Computed values

(010)-oriented beta-B<sub>2</sub>O<sub>3</sub> surface
functional: r²SCAN
surface energy γ: 0.63 J m⁻²
measured: B2O3 (phase not stated): mean surface energy 0.096 J/m² (solid)

(001)-oriented tetragonal F<sub>2</sub>MgSe<sub>2</sub>Sr<sub>2</sub> surface (#139)
functional: r²SCAN
surface energy γ: 0.32 J m⁻²

(100)-oriented monoclinic Ag<sub>3</sub>S<sub>4</sub>Sb surface (#5)
functional: r²SCAN+rVV10
surface energy γ: 0.37 J m⁻²

(0001)-oriented hexagonal AlB<sub>4</sub>Hf<sub>2</sub>Ti surface (#194)
functional: r²SCAN
surface energy γ: 2.01 J m⁻²